{"compound": "Ru-Ni-Pt compound RuNiPt₄", "space_group": "Amm2", "method": "DFT (r2SCAN)", "remark": "doubtful", "formation enthalpy [eV per atom]": 0.01}